Computed values

Ti2TaVO8 (Pmm2) was studied in DFT (PBEsol), where its calculated E<sub>g</sub> equals 0.0 eV.
CrWS<sub>2</sub>Se<sub>2</sub> (P3m1) was studied in DFT (PBEsol) (remark: doubtful: the gap is so narrow that the bands may be crossed or inverted), where its calculated E<sub>g</sub> equals 0.1 eV.
Within DFT (PBE), WTi (Cmmm) (+2% biaxial strain in the (001) plane, other dimensions held) is found to have a calculated E<sub>g</sub> of 0.0 eV.
Al<sub>4</sub>B<sub>4</sub>N<sub>7</sub>As (Pm) was studied in TPSS, where its calculated E<sub>g</sub> equals 0.0 eV.
ordered In<sub>0.5</sub>Ga<sub>0.5</sub>Bi (P4/mmm) (+4.5% biaxial strain in the (001) plane, other dimensions held) was studied in DFT-LDA, where its calculated E<sub>g</sub> equals 0.0 eV.
Within WC, TaCuRbN<sub>2</sub> (P-4m2) is found to have a calculated E<sub>g</sub> of 0.0 eV.
La4N3F3 (P2/m) (-1.5% biaxial strain in the (001) plane) was studied in r2SCAN meta-GGA, where its calculated E<sub>g</sub> equals 1.3 eV.
Within DFT-LDA, CdI2-type magnesium iodide (P-3m1) is found to have a calculated E<sub>g</sub> of 3.3 eV.